Calculated properties

| Formula | Case | Method | Remark | Result |
|---|---|---|---|---|
| unsupported (101) nanosheet comprising 8 cationic layers of orthorhombic Pca21-HfO2 | polar axis [001], (1×2) surface cell of 73 Å² with 1 × (OH⁻ adsorbed on the P+ surface, H⁺ on the P− surface) | r2SCAN+rVV10 | not checked against measurements | average bond length of 2-fold coordinated O at the negative polar surface 1.98 Å; average net Bader charge of O with 2 cation neighbors at the P− surface -1.24 e; average bond length of 3-fold coordinated O at the negative polar surface 2.12 Å; average net Bader charge of O with 3 cation neighbors at the P− surface -1.31 e; average M–(μ_2-OH) bond length at the P− surface 2.22 Å; mean atoms-in-molecules (AIM) charge of OH shared by 2 cations on the negatively poled face -0.70 e |
| unsupported (110) nanosheet comprising 7 cationic layers of orthorhombic Pca21-Hf0.5Zr0.5O2 | adsorbate-free, polar along c, Hf and Zr ordered in alternate layers | r2SCAN+rVV10 | not checked against measurements | average metal–oxygen bond distance for O bonded to 2 cations on the side with the higher vacuum level 2.00 Å; mean QTAIM charge of O coordinated by 2 cations at the surface with the higher vacuum level -1.27 e; average metal–oxygen bond distance for O bonded to 3 cations on the side with the higher vacuum level 2.17 Å; mean QTAIM charge of O coordinated by 3 cations at the surface with the higher vacuum level -1.32 e |